{"formula": "VFe3", "sg": "Pm-3m", "case": "+0.5% uniaxial strain along [111]", "xc": "LDA", "remark": "doubtful", "calculated bandgap energy [eV]": 0.00}
{"formula": "Ta₃C₂", "sg": "R3̄m, #166", "xc": "HSE", "calculated bandgap energy [eV]": 0.00}